Calculated properties

trigonal Ga6AsP2Sb3 [P31m, #157] | r2SCAN (remark: doubtful: it includes the strain energy of another functional's geometry) | energy of mixing from Ga2AsSb and Ga2PSb in the P3m1 structure -1.397 meV/atom